First-principles data

r²SCAN gives one added water molecule (whole or as two hydroxyls) in amorphous In-Ga oxide (In:Ga = 3:1) (at a site beside a void where it rests at charge 0 as two hydroxyls, with O bonded to In at 2.06 Å, In at 2.16 Å, and O bonded to In at 2.17 Å, In at 2.21 Å) (remark: a learned potential made the glass; not checked against measurements, and a related check on crystals missed; one site in one model; includes a lasting rearrangement of the glass) an energy as two hydroxyls less that as the whole molecule of -0.58 eV. rev-vdW-DF2 gives the RuH2(PF3)3 adsorbate on the Al/Ru-terminated RuAl(110) facet (remark: some starts fell apart, so it may be short-lived) a longest Ru-H bond length within the adsorbate of 1.91 Å. DD-PBE0 on HSE06 geometries gives the Si-Ta pair (Si_Zr–Ta_Zr) in monoclinic zirconia (charge 0, spin 1/2, about C1 symmetry, nucleus: Zr with 7 O at 2.04 to 2.28 Å, 3.47 Å from the atom with the most spin) (remark: hardly checked against measurements for such a metal; this charge is never the stable one; the isotropic part lacks core polarization) an axial ⁹¹Zr hyperfine coupling b (A∥ = a + 2b) of -1.28 MHz. r2SCAN+rVV10 predicts that a 3-atom Co cluster on α-cristobalite SiO2(101) with 4.9 Si-H per nm² (lowest form found, unreacted with the surface) (remark: this method missed its lab check; rests on an intact structure that is metastable against reacting with the surface; the flat form may be barely stable, or a saddle) has a binding energy per atom against isolated adatoms (positive if bound) of 1.61 eV, an energy to detach one atom as an isolated adatom of 2.50 eV and a binding energy per atom against free atoms (positive if bound) of 2.04 eV. LAK ΔSCF on r2SCAN geometries predicts that a Zn atom (with a share of the trapped electrons; neighbours O at 2.01, 2.01 and 2.04 Å; nearest metal Zn at 2.60 Å; 1.99 Å from the defect) at an O vacancy (charge 0; the missing O was bonded to 1 In and 3 Zn; nearest metals Zn at 1.7 Å, Zn at 1.9 Å, Zn at 2.0 Å, In at 2.6 Å and Zn at 3.1 Å) in amorphous InZnO_x (In/Zn = 1/5) (remark: not checked against measurements; a learned potential made the glass; it may ionize in a larger cell) has a core-level Zn 2p binding-energy shift (relative to its element's mean in the defect-free film) of -0.51 eV. HSE06 predicts that the Mg-N pair (Mg_Al–N_O) in α-alumina (charge +1, spin 1/2, about C1 symmetry, nucleus: O with 4 Al at 1.84 to 2.01 Å, 2.59 Å from the atom with the most spin) has an isotropic ¹⁷O hyperfine coupling a of -11.8 MHz, an axial ¹⁷O hyperfine coupling b (A∥ = a + 2b) of -6.91 MHz, a quadrupole coupling eQVzz/h of ¹⁷O of 2.26 MHz, a field-gradient asymmetry η of 0.33, a net spin on the atom (in its Voronoi cell) of 0.037 electrons and a net s spin on the atom (in its PAW sphere) of 0.002 electrons. r2SCAN+rVV10 gives an adsorbed Ni monomer on compressively strained Rh(111) (3%, biaxial) (remark: this method missed its lab check on metal adatoms; functionals disagree on its spin; the slab's magnetism may be an artefact) an adsorption energy from the free atom (negative if bound) of -3.778 eV. ωB97X-D3(BJ) predicts that the reactant complex of the gas-phase silylation Ni(dmap)2 + SiH2Cl2 → Ni(SiHCl2)(dmap) + Hdmap (singlet; Hdmap: 1-dimethylamino-2-propanol, dmap: 1-dimethylamino-2-propoxide) (remark: spin-contaminated) has an entropy at 298 K and 1 bar relative to the separated reactants of -183.2 J/(mol K), a O-Si distance (additional bond between the two reactants) of 1.90 Å, a O-Si Mayer bond order (additional bond between the two reactants) of 0.53 and a total Hirshfeld charge on the first reactant's atoms of 0.36 e. PBE0-D3(BJ)/SMD//B3LYP-D4 with 12 explicit outer waters predicts that the reaction of [Zr(OH)4(H2O)2] with C3H7NO2 in water to give [Zr(C3H7NO2)(OH)4(H2O)] and H2O (ligand, in any protonation state: β-alaninate) (remark: not checked against measurements, and ωB97M-V/SMD's mean absolute error on binding constants is 2.5 log units) has a log10 of the equilibrium constant at 25 °C of 4.6. RPBE predicts that TiN (titanium nitride) (Fm-3m, cubic) (in biaxial tension in (110), equal strains in the plane, free along its normal) (remark: past the first instability in r2SCAN) has a mean in-plane true stress (at 8% biaxial strain) of 32.9 GPa. HSE06 ΔSCF on r2SCAN geometries gives Si on In's site next to a vacancy of In in zinc-blende InP (F-43m) (charge -2, atom: P with 1 Si at 2.23 Å and 2 In at 2.58 Å, 2.2 Å from the defect) (remark: such values missed their lab check, which had only other elements; one k-point can split like atoms by about 0.3 eV) a core-level P 2p binding-energy shift (relative to the perfect crystal) of -0.62 eV. r²SCAN predicts that substitutional Ag at the Ir site of the Σ5 (310)[001] symmetric tilt grain boundary in CsCl-type IrAl (substituting for Ir 2.1 Å from the boundary plane, one solute atom per 0.85 nm²) (remark: not checked against measurements) has a segregation energy from a substitutional site in bulk IrAl (negative if bound) of -0.46 eV. ωB97M-V//ωB97X-D3(BJ) gives gaseous Co(vtms)(CO)(NO) (name: carbonyl(nitrosyl)(vinyltrimethylsilane)cobalt) (remark: not checked against measurements; the double hybrid and the other functionals disagree; spin-contaminated) a vertical electron affinity of 0.63 eV and an adiabatic electron affinity of 1.01 eV. r²SCAN predicts that an O atom (bonded to 3 In; 3.89 Å from the defect) at an O vacancy (charge +2; the missing O was bonded to 1 In, 1 Ga and 2 Zn; nearest metals Zn at 2.2 Å, Zn at 2.4 Å, Ga at 2.5 Å, In at 2.6 Å and Ga at 3.5 Å) in InGaZnO4 (amorphous) (remark: not checked against measurements; a learned potential made the glass; without the cell's charged background, about 0.2 eV higher per unit of positive charge; with the core hole its sign may differ) has an initial-state O 1s binding-energy shift (relative to its element's mean in the defect-free film) of 0.36 eV and an initial-state O 1s binding-energy shift (relative to the same atom without the defect) of 0.22 eV. r²SCAN gives S at a vacancy trap on the Al sublattice of ScAl (Pm-3m, cubic) (S next to 1 Al and 4 Sc) (remark: not checked against measurements) a binding energy of interstitial S to the vacancy (positive if they attract, without zero-point energy) of 1.47 eV and a binding energy of interstitial S to the vacancy (positive if they attract, with zero-point energy) of 1.48 eV. PBEsol predicts that a CuInP2S6-type monolayer of AgBiP2Se6 at the transition state of uniform reversal with its dipole opposite to the polar form's (the polar form is taken with its dipole pointing up, in an applied vertical field D/ε0, positive upward, atoms held fixed) (remark: not checked against measurements) has an energy relative to its polar form at -2 V/nm of 34.00 meV per 10-atom cell, an energy relative to its polar form at -1 V/nm of 38.22 meV per 10-atom cell, an energy relative to its polar form at -0.4 V/nm of 40.69 meV per 10-atom cell, an energy relative to its polar form at 0 V/nm of 42.31 meV per 10-atom cell, an energy relative to its polar form at 0.4 V/nm of 43.90 meV per 10-atom cell and an energy relative to its polar form at 1 V/nm of 46.25 meV per 10-atom cell. HSE06 ΔSCF on r2SCAN+rVV10 geometries predicts that a C atom (in C5O5W; bonded to O and W; C-O 1.15 Å, C-W 1.97 Å) of the adsorbed product of the step W(CO)6 → W(CO)5* + CO on hydroxylated monoclinic HfO2(-111), with 2.3 terminal OH and 2.3 bridging OH per nm² (coverage 0.76 per nm²) (remark: its lab check passed, but had no case like this; the product may have lower forms) has a core-level C 1s binding energy (from the vacuum level of the adsorbate-free surface, calibrated to one measured line) of 291.78 eV. r2SCAN+rVV10 gives interstitial O near the interface of amorphous HfO2 on monolayer MoS2 (0.4 Å into the monolayer MoS2 from interface 1, bonded to 3 Hf at charge +1, bonded to 3 Hf at charge -2, Fermi level at the VBM of monolayer MoS2, against O2 molecules) (remark: one site in one model; its depth differs with its charge; not checked against measurements) a formation energy (charge -1) of 1.49 eV and a formation energy (charge -2) of 1.91 eV. r2SCAN+rVV10 on rescaled rev-vdW-DF2 geometries gives Rh substituting for one Co atom at a depth of 3.0 Å in Co/Si-terminated CoSi(100) (remark: the same calculation in rev-vdW-DF2 missed its lab check on pure metals; the slab may have a lower magnetic state) a segregation energy (from the like site 4.3 Å deep, negative if this site is favored) of -0.08 eV. B2GP-PLYP-D3(BJ)//ωB97X-D3(BJ) predicts that the gas-phase dissociative ionization e⁻ + ScH(NMe2)2 → ScH(NMe2)⁺ + NMe2 + 2 e⁻ (remark: not checked against measurements) has a thermochemical threshold energy at 0 K of 9.74 eV. HSE06 predicts that a B interstitial (B_i) in c-boron nitride (net spin 0 μB at charge +1 and 1 μB at charge 0, in a metastable form at charge +1) has a mass-weighted displacement ΔQ between the charge states (+1/0) of 3.49 amu^½ Å and a largest displacement of an atom between the charge states (+1/0) of 0.60 Å. r2SCAN-D4/SMD//B3LYP-D4 predicts that the aqueous cleavage of the Si-Ge bond of Si(OH)-Ge at a corner of a ten-atom cage cut from silicon and capped with H, as on a (111) face, with Si elsewhere (a cluster model of SiGe) by water (3 further explicit waters, in pure water, direct path with no adduct) (remark: this method missed its lab check; in ωB97M-V/SMD it lies below a neighboring minimum, so is no barrier from that side) has a Gibbs energy of the first transition state relative to the separated reactants (Si-O forms, Si-Ge breaks and H transfer, 25 °C) of 56.7 kJ/mol. transition-state theory on RPBE//r2SCAN+rVV10 predicts that the reaction O-H* + O-Y(C5H5)2* → (O)2Y(C5H5)* + CpH (later ligand exchange; following O-H* + YCp3 → O-Y(C5H5)2* + CpH; the grafted Y is bonded to one O and one OH of the surface) on hydroxylated bixbyite Y2O3(111) surface with a bridging OH density of 3.1 nm⁻² (1.94 nm² cell) (remark: r2SCAN+rVV10 missed its lab check on barriers) has a log10 of the rate constant of crossing the barrier in s⁻¹ (100 °C) of -7.4, a log10 of the rate constant of crossing the barrier in s⁻¹ (200 °C) of -3.1, a log10 of the rate constant of crossing the barrier in s⁻¹ (300 °C) of -0.3 and a log10 of the rate constant of crossing the barrier in s⁻¹ (400 °C) of 1.6. HSE06 on r2SCAN geometries gives an O atom (bonded to 3 Ga at 1.81 to 2.04 Å) in amorphous multicomponent oxide with In, Ga and Zn cations in a mole ratio of 1:4:1 (defect-free, quenched sample 7) (remark: such values missed their lab check; a learned potential made the glass) a quadrupole coupling C_Q of ¹⁷O of -5.11 MHz.